r²SCAN+rVV10 run on short-circuited Al(111)/wurtzite Al0.67Sc0.33N(0001)/Al(111) capacitor, 8 cation planes thick, ordered alloy with zigzag chains of the rarer cation, fcc Al strained to fit the film, abrupt single-domain model, with 1/3 H added for each outermost cation at its top interface, polarized toward the top interface, at the interface that the polarization points toward (remark: not checked against measurements; an electrode reconstructed) finished: distance from the film's outermost cations to the electrode's first plane = 2.94 Å, buckling of the electrode's first plane = 0.18 Å, Bader charge of the nearer half of the electrode = -0.18 e/nm², mean Bader charge of the film's outermost H = -0.86 e, mean Bader charge of the film's outermost N = -2.23 e, greatest height of the film's H beyond its outermost cations = 1.43 Å
r²SCAN+rVV10 run on short-circuited Pt/PbTiO3/Pt heterostructure (tetragonal P4mm film, all layers (001)-oriented), 13 cation planes thick, ending in TiO2, fcc Pt strained to fit the film, abrupt single-domain model, at the interface that the polarization points toward (remark: not checked against measurements) finished: distance from the film's outermost cations to the electrode's first plane = 2.04 Å, buckling of the electrode's first plane = 0.00 Å, Bader charge of the nearer half of the electrode = -1.92 e/nm², mean Bader charge of the film's outermost O = -1.18 e, greatest height of the film's O beyond its outermost cations = -0.38 Å
r²SCAN+rVV10 run on shorted FeCAP made of (001)-oriented Pca21 ZrO2 and W(110) electrodes, 6 cation planes thick, bcc W strained to fit the film, abrupt single-domain model, polarization counted from cubic fluorite, at the interface that the polarization points toward (remark: not checked against measurements) finished: distance from the film's outermost cations to the electrode's first plane = 2.56 Å, buckling of the electrode's first plane = 0.33 Å, Bader charge of the nearer half of the electrode = 0.00 e/nm², mean Bader charge of the film's outermost O = -1.26 e, greatest height of the film's O beyond its outermost cations = 0.94 Å
r²SCAN+rVV10 run on shorted FeCAP made of (001)-oriented Pca21 Hf0.5Zr0.5O2 and Mo(110) electrodes, 10 cation planes thick, ordered alloy, bcc Mo strained to fit the film, abrupt single-domain model, polarization counted from cubic fluorite, at the interface that the polarization points toward (remark: not checked against measurements; the film reconstructed here) finished: distance from the film's outermost cations to the electrode's first plane = 2.57 Å, buckling of the electrode's first plane = 0.30 Å, Bader charge of the nearer half of the electrode = 0.41 e/nm², mean Bader charge of the film's outermost O = -1.26 e, greatest height of the film's O beyond its outermost cations = 1.09 Å
r²SCAN+rVV10 run on short-circuited Ag(111)/wurtzite AlN(0001)/Ag(111) capacitor, 8 cation planes thick, fcc Ag strained to fit the film, abrupt single-domain model, at the interface that the polarization points toward (remark: not checked against measurements; the electrode is strained by up to 5.3%; an electrode reconstructed) finished: distance from the film's outermost cations to the electrode's first plane = 2.49 Å, buckling of the electrode's first plane = 0.17 Å, Bader charge of the nearer half of the electrode = -4.84 e/nm², mean Bader charge of the film's outermost N = -2.40 e, greatest height of the film's N beyond its outermost cations = -0.60 Å
r²SCAN+rVV10 run on capacitor stack at 0 V (film: wurtzite GaN (0001), both electrodes: Co (0001)), 8 cation planes thick, hcp Co strained to fit the film, abrupt single-domain model, at the interface that the polarization points toward (remark: not checked against measurements; an electrode reconstructed) finished: distance from the film's outermost cations to the electrode's first plane = 2.32 Å, buckling of the electrode's first plane = 0.17 Å, Bader charge of the nearer half of the electrode = -1.32 e/nm², mean magnetic moment in the electrode's first plane = 1.78 μB, mean Bader charge of the film's outermost N = -1.57 e, greatest height of the film's N beyond its outermost cations = -0.70 Å
r²SCAN+rVV10 run on short-circuited Ir(111)/wurtzite GaN(0001)/Ir(111) capacitor, 8 cation planes thick, fcc Ir strained to fit the film, abrupt single-domain model, at the interface that the polarization points toward (remark: not checked against measurements; the film reconstructed here) finished: distance from the film's outermost cations to the electrode's first plane = 2.38 Å, buckling of the electrode's first plane = 0.06 Å, Bader charge of the nearer half of the electrode = -2.84 e/nm², mean Bader charge of the film's outermost N = -1.55 e, greatest height of the film's N beyond its outermost cations = -0.70 Å
r²SCAN+rVV10 run on short-circuited Rh(111)/wurtzite ZnO(0001)/Rh(111) capacitor, 8 cation planes thick, fcc Rh strained to fit the film, abrupt single-domain model, at the interface that the polarization points away from (remark: not checked against measurements) finished: distance from the film's outermost cations to the electrode's first plane = 2.68 Å, buckling of the electrode's first plane = 0.13 Å, Bader charge of the nearer half of the electrode = 2.50 e/nm², mean Bader charge of the film's outermost O = -1.17 e, greatest height of the film's O beyond its outermost cations = 0.62 Å
r²SCAN+rVV10 run on wurtzite GaN(0001) film sandwiched between N-terminated HfN(111) electrodes under short-circuit conditions, 8 cation planes thick, rock-salt HfN strained to fit the film, abrupt single-domain model, at the interface that the polarization points toward (remark: not checked against measurements; an electrode reconstructed) finished: distance from the film's outermost cations to the electrode's first plane = 1.93 Å, buckling of the electrode's first plane = 0.00 Å, Bader charge of the nearer half of the electrode = -4.42 e/nm², mean Bader charge of the film's outermost N = -1.61 e, greatest height of the film's N beyond its outermost cations = -0.64 Å
r²SCAN+rVV10 run on a shorted capacitor of tetragonal (P4mm) BaTiO3 (001) between Ni-ended NiAl(001) electrodes, 17 cation planes thick, ending in TiO2, CsCl-type NiAl strained to fit the film, abrupt single-domain model, at the interface that the polarization points away from (remark: not checked against measurements) finished: distance from the film's outermost cations to the electrode's first plane = 2.00 Å, buckling of the electrode's first plane = 0.00 Å, Bader charge of the nearer half of the electrode = 1.56 e/nm², mean Bader charge of the film's outermost O = -1.22 e, greatest height of the film's O beyond its outermost cations = 0.11 Å
r²SCAN+rVV10 run on a shorted capacitor of polar (Pca21) Hf0.5Zr0.5O2 (111) between Ru(0001) electrodes, 6 cation planes thick, ordered alloy, hcp Ru strained to fit the film, abrupt single-domain model, polarization counted from cubic fluorite, with La in place of all the outermost cations and 1/2 O removed for each outermost cation at its top interface, polarized toward the top interface, at the interface that the polarization points toward (remark: not checked against measurements; the film reconstructed here) finished: distance from the film's outermost cations to the electrode's first plane = 3.01 Å, buckling of the electrode's first plane = 0.08 Å, Bader charge of the nearer half of the electrode = -1.14 e/nm², mean Bader charge of the film's outermost O = -1.24 e, greatest height of the film's O beyond its outermost cations = 1.22 Å
r²SCAN+rVV10 run on a shorted capacitor of polar (Pca21) Hf0.5Zr0.5O2 (001) between W(110) electrodes, 8 cation planes thick, ordered alloy, bcc W strained to fit the film, abrupt single-domain model, polarization counted from cubic fluorite, with 1/2 N added for each outermost cation at its top interface, polarized toward the top interface, at the interface that the polarization points toward (remark: not checked against measurements) finished: distance from the film's outermost cations to the electrode's first plane = 2.66 Å, buckling of the electrode's first plane = 0.58 Å, Bader charge of the nearer half of the electrode = 4.36 e/nm², mean Bader charge of the film's outermost N = -1.48 e, mean Bader charge of the film's outermost O = -1.26 e, greatest height of the film's N beyond its outermost cations = 1.47 Å
r²SCAN+rVV10 run on wurtzite AlN(0001) film sandwiched between Ti-terminated TiN(111) electrodes under short-circuit conditions, 6 cation planes thick, rock-salt TiN strained to fit the film, abrupt single-domain model, at the interface that the polarization points away from (remark: not checked against measurements) finished: distance from the film's outermost cations to the electrode's first plane = 2.62 Å, buckling of the electrode's first plane = 0.00 Å, Bader charge of the nearer half of the electrode = 5.36 e/nm², mean Bader charge of the film's outermost N = -2.27 e, greatest height of the film's N beyond its outermost cations = 0.58 Å
r²SCAN+rVV10 run on WZ GaN(0001) between N-terminated WN(0001) plates with no voltage across them, 8 cation planes thick, NiAs-type WN strained to fit the film, abrupt single-domain model, at the interface that the polarization points toward (remark: not checked against measurements; an electrode reconstructed) finished: distance from the film's outermost cations to the electrode's first plane = 1.86 Å, buckling of the electrode's first plane = 0.01 Å, Bader charge of the nearer half of the electrode = -5.07 e/nm², mean Bader charge of the film's outermost N = -1.57 e, greatest height of the film's N beyond its outermost cations = -0.66 Å
r²SCAN+rVV10 run on (001)-oriented SrRuO3/P4mm-PbTiO3/SrRuO3 heterostructure with SrO-terminated electrodes under short-circuit boundary conditions, 17 cation planes thick, ending in TiO2, cubic perovskite SrRuO3 strained to fit the film, abrupt single-domain model, with Al in place of all the outermost cations at its top interface, polarized toward the top interface, reached by spontaneous reversal from the opposite polarity, at the interface that the polarization points toward (remark: not checked against measurements; the film reconstructed here) finished: distance from the film's outermost cations to the electrode's first plane = 1.85 Å, buckling of the electrode's first plane = 0.06 Å, Bader charge of the nearer half of the electrode = 1.24 e/nm², mean Bader charge of the film's outermost O = -1.53 e, greatest height of the film's O beyond its outermost cations = -0.04 Å
r²SCAN+rVV10 run on a shorted capacitor of tetragonal (P4mm) BaTiO3 (001) between Pd(001) electrodes, 16 cation planes thick, ending in TiO2 below and BaO above, fcc Pd strained to fit the film, abrupt single-domain model, polarized toward the top interface, reached by spontaneous reversal from the opposite polarity, at the interface that the polarization points toward (remark: not checked against measurements) finished: distance from the film's outermost cations to the electrode's first plane = 2.89 Å, buckling of the electrode's first plane = 0.15 Å, Bader charge of the nearer half of the electrode = -1.44 e/nm², mean Bader charge of the film's outermost O = -1.23 e, greatest height of the film's O beyond its outermost cations = -0.14 Å